DFT results

At the HSE06 level, interstitial H near the interface of SiO2 on GaN(1-100) (0.9 Å into the amorphous SiO2 from interface 2, bonded to 1 O at charge +1, bonded to 1 Si at charge -1) (remark: one site in one model; its depth differs with its charge; this method missed its lab check) shows a thermodynamic charge-state transition energy (+1/-1) from the valence band top of GaN of 3.12 eV, a (+1/-1) charge transition level below the CBM of GaN of 0.09 eV, a +1/-1 CTL referenced to the VBM of amorphous SiO₂ of 4.36 eV and a trap depth below the conduction band of amorphous SiO₂, +1/-1 transition of 3.11 eV.

At the TASK level, a V_N–F complex near the Al₂O₃/GaN(0001) interface (depth 1.5 Å in the GaN, Ga-polar (0001) face against Al₂O₃, interface 1) (remark: one site in one model; a metastable level in HSE06; its depth differs with its charge; the same calculation in HSE06 missed its lab check) shows a thermodynamic charge-state transition energy (+1/0) from the valence band top of GaN of 1.38 eV.

At the r²SCAN level, vacant O site near the boundary between HfO₂ and GaN(0001) (GaN(000-1)/a-HfO₂, N face, interface 2, 1.9 Å into a-HfO₂, site coordinated by 2 Hf) (remark: one site in one model; a metastable level in HSE06; a nearby site is lower; a lower state of another sort isn't counted; includes a wider rearrangement of the stack; not converged with the cell's size; a lower structure may be missing; the same calculation in HSE06 missed its lab check) shows a thermodynamic charge-state transition energy (+2/+1) from the valence band top of GaN of 2.28 eV.

According to r²SCAN, a Ga dangling bond with three N back-bonds plus an added F atom near the interface between Si₃N₄ and the polar faces of GaN (depth 0.6 Å in the GaN, Ga-polar (0001) face against Si₃N₄, interface 1) (remark: one site in one model; a metastable level in HSE06; the glass itself may hold the carrier; a lower structure may be missing; the passivant also bonds to other atoms; involves a charge at which the stack's own anions bond to each other; the carrier is trapped on other atoms nearby; the same calculation in HSE06 missed its lab check) has a thermodynamic charge-state transition energy (+2/0) from the valence band top of GaN of 0.12 eV.